First-principles data

PdTlRbF3Br (space group Pm, monoclinic) ((001)-plane biaxial strain: -2%) was studied in PET-OMat-S (machine-learned potential), where its atomic volume equals 23.5 Å³ per atom.